Computed values

r2SCAN+rVV10 run on NiAl (R-3m), Cu substituting for Ni, under +1.6% of biaxial strain in the (0001) plane ({111} on the underlying cubic axes), 1 in 16 finished: substitutional energy = 0.5 eV
SevenNet-l3i5 (machine-learned potential) run on ordered In₀.₂₅Al₀.₇₅As (I4/mmm, No. 139), Si_Al defect (site 2 of 2), 1 of 12 replaced finished: substitutional energy = 0.5 eV
DFT (PBEsol) run on CdSb-type zinc monoantimonide, Te_Sb defect, 1 of 16 replaced finished: substitutional energy = 0.2 eV
MACE-MPA-0 (machine-learned potential) run on indium(II) sulfide (InS) (Pnnm, No. 58), Sn_In defect, 1 of 16 replaced finished: substitutional energy = 0.3 eV
DFT (PBEsol) run on Ta3Nb3C2B4 (P-3m1), P substituting for C, 1 in 6 finished: substitutional energy = 0.6 eV
r2SCAN meta-GGA run on ordered In₀.₃₇₅Al₀.₆₂₅P (Cm, No. 8), Ge_P defect (site 8 of 8), 1 of 16 replaced (remark: doubtful: it includes the strain energy of another functional's geometry) finished: substitutional energy = 2.1 eV
DFT (PBEsol) run on copper chromium disulfide (CuCrS₂) (R3m, No. 160), Pd_Cu defect, 1 of 7 replaced finished: substitutional energy = 0.3 eV
r2SCAN meta-GGA run on CsCl-type CaHg (Pm3̄m, No. 221), Al_Hg defect, 1 of 16 replaced finished: substitutional energy = 0.9 eV
DFT (PBEsol) run on C15 HfFe2 (Fd-3m), Pt substituting for Fe, 1 in 16 (remark: doubtful: it includes the strain energy of another functional's geometry) finished: substitutional energy = -0.8 eV
PET-OMAD-S (machine-learned potential) run on InGa₂N₃ (P3m1, No. 156), Cd_In defect (site 2 of 2), 1 of 6 replaced finished: substitutional energy = 1.7 eV
PBE+D3(BJ) run on WNbS2Se2 (P3m1), P substituting for S (next to 3 W), 1 in 8 finished: substitutional energy = 1.8 eV
revPBE run on InCu₃O₂ (R3̄m, No. 166), F_O defect, 1 of 8 replaced (remark: doubtful: it includes the strain energy of another functional's geometry) finished: substitutional energy = -0.6 eV
r2SCAN meta-GGA run on TiV₃O₈ (Cmmm, No. 65), N_O defect (site 3 of 3), 1 of 16 replaced finished: substitutional energy = 3.2 eV
SevenNet-l3i5 (machine-learned potential) run on Rb₂Sc₂Bi₂S (I4/mmm, No. 139), Sn_Bi defect, 1 of 10 replaced finished: substitutional energy = 0.6 eV
PBE+D3(BJ) run on rhombohedral alite (C3S), N_O defect (site 1 of 9), 1 of 15 replaced (remark: doubtful: it includes the strain energy of another functional's geometry) finished: substitutional energy = 5.1 eV
SevenNet-l3i5 (machine-learned potential) run on Ta₂Nb₂C₃ (R3m, No. 160), Hf_Ta defect (3-fold site), 1 of 8 replaced finished: substitutional energy = -0.5 eV
DFT-LDA run on YIn3N4 (Pm-3m), O substituting for N (next to 4 In and 2 Y), 1 in 16 finished: substitutional energy = -3.3 eV
r2SCAN meta-GGA run on Pb₃ZrTi₂O₉ (Pm, No. 6), Hf_Ti defect (5-fold site), 1 of 4 replaced (remark: doubtful: it includes the strain energy of another functional's geometry) finished: substitutional energy = -1.3 eV
PBE+D3(BJ) run on W4SSe7 (P3m1), Mo substituting for W (site 3 of 4), 1 in 12 finished: substitutional energy = -0.3 eV
DFT (PBE) run on Hf₃Ge₂ (P4/mbm, No. 127), Nb_Hf defect (4-fold site), 1 of 18 replaced finished: substitutional energy = 0.2 eV
PBE+D3(BJ) run on BiSbSeTe₂, P_Te defect (site 2 of 4) in a sheet, 1 of 8 replaced (remark: doubtful: it includes the strain energy of another functional's geometry) finished: substitutional energy = 1.4 eV
PET-OMat-S (machine-learned potential) run on C15 YFe2 (Fd-3m), Lu substituting for Y, 1 in 8 finished: substitutional energy = -0.4 eV
PET-OMAD-S (machine-learned potential) run on SnSi3Ge4 (P1), C substituting for Ge (site 1 of 4), 1 in 16 finished: substitutional energy = 1.5 eV
DFT (PBE) run on TaSiC₂ (P3m1, No. 156), Bi_Si defect (site 3 of 3), 1 of 9 replaced finished: substitutional energy = 3.6 eV